According to r²SCAN+rVV10, diethylzinc (DEZ) adsorbed on the bare NiO(100) surface (0.73 intact molecules per nm²) (remark: no Hubbard U) has a closest bonding distance of adsorbate Zn to surface Ni of 2.48 Å and a largest Zn-C bond length change upon adsorption of 0.049 Å.